DFT results

Formula  Symmetry  Functional  Result
Au<sub>2</sub>AgSc<sub>3</sub>  No. 123  r2SCAN meta-GGA  spectral width of the hyperbolic regime 0.00 eV; mean interband ε″ (800–2500 nm) 17
Hf2Mn  Cmcm  r2SCAN meta-GGA  atomic volume 19.7 Å3/atom
I6 K1 Rb3 Tl2  C2/m  r²SCAN+rVV10 shifted to the HSE06 gap  static index of refraction (electronic only) 1.90; optical dielectric constant 3.61; real refractive index (589 nm) 1.97; long-wavelength birefringence 0.012; 589 nm birefringence 0.016; Abbe no. 18
BaGa2GeS6  C2/c  r²SCAN with spin–orbit coupling  valence-band spin splitting 0.00 meV; spin-splitting parameter α of the valence band 0.00 eV Å; spin splitting of the conduction band 0.00 meV; conduction-band spin-splitting constant α 0.00 eV Å
Bi<sub>2</sub>K<sub>2</sub>SeS<sub>3</sub>  No. 1  r²SCAN+rVV10  ΔE<sub>f</sub> -0.89 eV per atom
Zn<sub>5</sub>Sr  No. 63  r2SCAN meta-GGA  mean interband ε″ (800–2500 nm) 33
Np<sub>3</sub>AgTl<sub>2</sub>O<sub>12</sub>  No. 166  r2SCAN meta-GGA  atomic volume 16.6 Å3/atom
Ru<sub>2</sub>Ho<sub>2</sub>O<sub>7</sub> pyrochlore  -  r2SCAN meta-GGA  mean atomic spin moment of ruthenium including its induced spin density 1.86 Bohr magnetons